crystal  symmetry  system  functional  result
Mg2Cu3Zn  R-3m  -  DFT-r2SCAN  V/N 14.4 Å3/atom
Ra$_{2}$HfO$_{4}$  Pnma  -  DFT-HSE06  V/N 20.8 Å3/atom
Zr$_{5}$Pb$_{2}$Te  Cmcm  (130)-oriented surface  r2SCAN+rVV10  surface formation energy 1.44 J/m²
ZnWN$_{2}$  P6$_{3}$/mmc  -  DFT-HSE06  net spin moment 0.00 Bohr magnetons per atom
Rb$_{6}$PtGe$_{2}$O$_{2}$S$_{6}$  P2$_{1}$/c  -  rev-vdW-DF2  V/N 26.7 Å3/atom
Ti$_{2}$Nb$_{2}$C$_{3}$Cl$_{2}$  R3m  -  vdW-DF3-opt2  formation energy -1.11 eV atom⁻¹
CaNd$_{3}$Sc$_{4}$Te$_{8}$  R-3m  -  DFT-r2SCAN  bulk elastic modulus 61 GPa
Be$_{8}$GeSi$_{2}$As$_{2}$Se$_{7}$  Pmn2$_{1}$  -  DFT-r2SCAN  mass density 4.16 g/cm^3; formation energy with respect to competing phases 26 meV atom⁻¹; E$_{coh}$ per atom 4.04 eV atom⁻¹
Au$_{2}$SbAsTe$_{2}$  Cc  temperature: 600, bands: hse06, carriers: electrons, doping: 19  strained cells' levels (r2SCAN, without spin-orbit coupling)  deformation potential constant E$_{1}$ for electrons 2.2 eV
CuScS$_{2}$  P3m1  temperature: 300  Boltzmann equation in PET-MAD, on a structure that the potential relaxed and DFT didn't  average phonon thermal conductivity at 300 K from Boltzmann transport with an ML potential 4.45 W/mK; MLIP-BTE lattice thermal conductivity κ$_{L}$ in the best-conducting direction at 300 K 4.81 W/mK; min. principal κ$_{L}$ (300 K, BTE, MLIP) 3.72 W/mK; lattice thermal conductivity anisotropy ratio κ$_{max}$/κ$_{min}$ at 300 K (BTE, machine-learned potential) 1.29; mean lattice contribution to the thermal conductivity at 300 K with all elements monoisotopic (Boltzmann equation, machine-learnt potential) 4.47 W/mK; phonon ⟨Γ/ω⟩ at 300 K (MLIP, BTE) 2.96 %
NO$_{2}$F  Aea2  -  DFT-HSE06  calculated band gap 6.75 eV
PbBi$_{6}$O$_{12}$  P-1  (120)-oriented surface  DFT-r2SCAN  surface formation energy 0.50 J/m²
RbAl3SiSb2  Ama2  -  DFT-HSE06  calculated band gap 0.34 eV
MoB4  R-3m  spin-orbit: if heavy  r2SCAN with the coupling to phonons  γ (r2SCAN, with SOC correction if any) 2.48 mJ/(mol K²)
NbP  I4$_{1}$md  -  DFT-r2SCAN  net spin moment 0.00 Bohr magnetons per atom
MnSiP5  P-1  -  DFT-r2SCAN  formation energy -0.23 eV atom⁻¹